First-principles data

With rev-vdW-DF2//r2SCAN+rVV10, we obtain for the reaction Mo(CO)6 → Mo(CO)5* + CO* at a full inhibitor layer of 1,3-dimethylimidazol-2-ylidene (bound by IMe → C5H7N2* + ½ H2; 2.6 per nm²) on clean (110) surface of molybdenum (surface cell area 1.54 nm²) (remark: not checked against measurements; the inhibitors move aside, over an unknown barrier) a reaction energy (from the separated reactants to the adsorbed products) of -1.06 eV.